CaSbO2Cl (space group P21/m, No. 11) (biaxially strained by +1% in the (001) plane) was studied in GGA-PBEsol, where its E_strain equals 1.023 meV per atom and its mean in-plane normal stress in the tension-positive convention equals 0.870 GPa.
ZrNbSb (space group I4/mmm, No. 139) (biaxially strained by +2% in the (100) plane) was studied in HSE06, where its electronic density of states near the Fermi level (within about 0.2 eV) equals 0.500 states/eV per atom, its E_strain equals 5.879 meV per atom and its mean in-plane normal stress in the tension-positive convention equals 2.553 GPa.
Within r2SCAN+D3(BJ), Hf2SnSe6 (space group P-3m1) (+1.5% biaxial strain in the (0001) plane, other dimensions held) (remark: without LO-TO splitting) is found to have a highest-frequency Γ mode without LO–TO splitting of 258 cm-1.
Within optPBE-vdW, TiMo2Si2C5 (space group R3m, No. 160) (biaxially strained by +2% in the (0001) plane) is found to have a computed bandgap of 0.00 eV.
Mn2AlGe (space group I4mm, No. 107) (with the lattice vectors of Mn2GaGe) was studied in PET-OMat-S (machine-learned potential) (remark: without LO-TO splitting), where its highest-frequency Γ mode without LO–TO splitting equals 385 cm-1.
Within SG4, MgPtCuIn (space group F-43m, No. 216) (remark: without LO-TO splitting) is found to have a highest-frequency Γ mode without LO–TO splitting of 262 cm-1.
Cu3Ni (space group Pmm2) (on the lattice of Cu3Al) was studied in LDA, where its electronic density of states near the Fermi level (within about 0.2 eV) equals 0.475 states/eV per atom and its mean Fermi velocity ⟨v_F⟩ equals 4.725 10⁵ m/s.
VGa3 (space group I4/mmm, No. 139) was studied in SevenNet-0 (machine-learned potential), where its enthalpy of formation equals -0.13 eV per atom.
TaPt5 (space group C2/m) (-1.5% biaxial strain in the (001) plane) was studied in GGA-PBEsol, where its volume equals 15.1 Å³/atom.
C6H4ClNO2 (space group P1) (at 2 GPa) was studied in LDA, where its computed bandgap equals 2.88 eV.
Within MACE-MPA-0 (machine-learned potential), VZrCrRu (space group P4mm, No. 99) is found to have a lowest optical phonon frequency at Γ (imaginary shown as negative) of 87.96 cm-1.
Within LMBJ, ZnAgRhH6 (space group F-43m, No. 216) is found to have a m_h* (harmonic average over directions) of 1.244 m_e.
Within r²SCAN, Cs2Li4Br5Cl (space group I-42m, No. 121) (applied [100]–[001] shear of +2.4%) is found to have a lowest optical phonon frequency at Γ (imaginary shown as negative) of 46.79 cm-1, a mean high-frequency relative permittivity of 2.739 and a long-wavelength refractive index n_∞ averaged over polarisation directions of 1.655.
Fr2K2OCl2 (space group I4/mmm) was studied in LDA, where its enthalpy of formation equals -1.75 eV per atom.
Within PET-OMat-S (machine-learned potential), ordered Sr0.5Ca0.5Sb2 (space group P-1, No. 2) is found to have a shear sound speed (polycrystalline) of 1.751 km s⁻¹ and a Debye temperature (elastic) of 184.6 K.
Within DD-r2SCANH, InMoO4F (space group C2/m, No. 12) (-1.5% uniaxial deformation along [001]) is found to have a computed bandgap of 7.39 eV.
Within GGA-PBEsol, ordered Al0.5Ga1.5NSb (space group P3m1, No. 156) (remark: without LO-TO splitting) is found to have a highest-frequency Γ mode without LO–TO splitting of 638 cm-1.
Within GGA-PBEsol, Ru5Al3 (space group P-6m2) is found to have an electronic density of states near the Fermi level (within about 0.2 eV) of 0.704 states/eV per atom.
Pb3C2Ge (space group Imm2) was studied in PBEsol+D3, where its computed bandgap equals 0.00 eV.
Within GGA-PBEsol, Sn6SiO8 (space group F-43m, No. 216) is found to have a conduction-band effective mass of 0.45 m_e.
Nb2C (space group P-3m1) (+1.6% biaxial strain in the (10-10) plane) was studied in LAK, where its volume equals 15.0 Å³/atom.
Sc4S3O4 (space group Amm2, No. 38) was studied in SCAN+rVV10, where its volume equals 14.1 Å³/atom.
Within r2SCAN-L, Zr2GaSb3 (space group P-4m2, No. 115) (applied [100]–[001] shear of +2.4%) is found to have an electronic density of states near the Fermi level (within about 0.2 eV) of 0.368 states/eV per atom, an E_strain of 2.131 meV per atom and a shearing stress (τ) of 1.263 GPa.
K2Ti2F4BrCl3 (space group I4mm, No. 107) was studied in LDA (remark: doubtful: it includes the strain energy of another functional's geometry), where its enthalpy of formation equals -2.81 eV per atom.